Simulation summary

| Formula | Case | Functional | Mean W-H bond length between added atoms and the substrate [Å] |
|---|---|---|---|
| (110) facet of body-centred cubic W with 7.9 H atoms per 100 Å² placed on it at random and then annealed | mean of 2 realizations, slab cross-section 114 Å² | r²SCAN | 1.99 |